Calculated properties

crystal; space group; system; theory; remark; result
monoclinic HfO2; P21/c; interstitial Ta; r²SCAN with HSE06 band edges; "a lower state may be missing; spin-orbit coupling matters here, and is left out; less sure for a partly filled d or f shell; the host's gap may be too narrow"; "(+/2+) thermodynamic transition level above the valence band edge 4.00 eV; (+/2+) thermodynamic transition level below the conduction band edge 1.69 eV; (0/+) thermodynamic transition level above the valence band edge 4.52 eV; (0/+) thermodynamic transition level below the conduction band edge 1.16 eV; (-/0) thermodynamic transition level above the valence band edge 4.91 eV; (-/0) thermodynamic transition level below the conduction band edge 0.77 eV"
3C-silicon carbide; F-43m, #216; Cl-on-C substitution, charge-state-specific ground-state geometry; hybrid DFT (HSE06); not checked against measurements; "(2+/3+) thermodynamic transition level above the valence band edge 1.49 eV; pressure dependence of the (+3/+2) level above E_V, d(E_T − E_V)/dP 1 meV/GPa; d(E_C − E_T)/dp, +3/+2 level -3 meV/GPa"